Simulation summary

SrPbHfTiO₆ (space group #47) by PBEsol => hole eff. mass (directional harmonic avg.) 0.498 m0
AlB₄N₅ (space group #160), under biaxial strain of -1% in the (101̄0) plane by PBEsol => hole eff. mass (directional harmonic avg.) 0.979 m0, energy relative to the unstrained structure 3.716 meV/atom, half-trace of the in-plane stress tensor (compression negative) -8.595 GPa